monoclinic HfO2 (P21/c), S on O's site next to W on Hf's site, charge -1, spin 3/2, on the O site with 3 Hf at a mean 2.08 Å, about C1 symmetry, nucleus: O with 3 Hf at 2.04 to 2.11 Å, 3.0 Å from the atom with the most spin by PBEsol on HSE06 geometries -> isotropic ¹⁷O hyperfine coupling a -7.24 MHz, axial ¹⁷O hyperfine coupling b (A∥ = a + 2b) -1.32 MHz, quadrupole coupling eQVzz/h of ¹⁷O 2.26 MHz, net spin on the atom (in its Voronoi cell) 0.045 electrons
α-Al2O3, silicon substitutional on aluminum next to a nitrogen substitutional on oxygen, charge +1, spin 1/2, about C1 symmetry, nucleus: O with 4 Al at 1.85 to 2.03 Å, 2.72 Å from the atom with the most spin by HSE06 -> isotropic ¹⁷O hyperfine coupling a -12.0 MHz, axial ¹⁷O hyperfine coupling b (A∥ = a + 2b) -6.51 MHz, quadrupole coupling eQVzz/h of ¹⁷O 2.35 MHz, field-gradient asymmetry η 0.60, net spin on the atom (in its Voronoi cell) 0.037 electrons, net s spin on the atom (in its PAW sphere) 0.002 electrons